Calculations on tetragonal ordered Mg0.5Zn0.5Te (P-4m2) (light: 520, lifetime: 1, gap: HSE06, bands: semilocal) with a photovoltaic cell's simulation (drift-diffusion, with HSE06's gap and AMSET on r2SCAN's bands) yield a PCE under a 520 nm laser of 59.3 %, an open-circuit voltage under 520 nm laser illumination of 1.75 V, a short-circuit current per unit incident power under 520 nm laser illumination of 405 mA/W and a fill factor under 520 nm laser illumination of 84 %.
With a photovoltaic cell's simulation (drift-diffusion from r2SCAN and HSE06, with an input set by hand), we obtain for monoclinic Al6Cu5LiTe12 (C2) (light: 520, lifetime: 1, gap: HSE06, bands: semilocal, shift: 0.12) (remark: with an input set by hand) a PCE under a 520 nm laser of 53.0 %, an open-circuit voltage under 520 nm laser illumination of 1.80 V, a short-circuit current per unit incident power under 520 nm laser illumination of 363 mA/W and a fill factor under 520 nm laser illumination of 81 %.
With a photovoltaic cell's simulation (drift-diffusion, with HSE06's gap and AMSET on r2SCAN's bands), we obtain for tetragonal zinc gallium selenide (ZnGa2Se4) (P-42c) (light: 520, lifetime: 1, gap: HSE06, bands: semilocal) a PCE under a 520 nm laser of 57.9 %, an open-circuit voltage under 520 nm laser illumination of 1.68 V, a short-circuit current per unit incident power under 520 nm laser illumination of 412 mA/W and a fill factor under 520 nm laser illumination of 83 %.
With a photovoltaic cell's simulation (drift-diffusion, with HSE06's gap and AMSET on r2SCAN's bands), we obtain for orthorhombic cadmium germanium nitride (CdGeN2) (Pna21) (light: 520, lifetime: 1, gap: HSE06, bands: semilocal) a PCE under a 520 nm laser of 53.7 %, an open-circuit voltage under 520 nm laser illumination of 1.74 V, a short-circuit current per unit incident power under 520 nm laser illumination of 376 mA/W and a fill factor under 520 nm laser illumination of 82 %.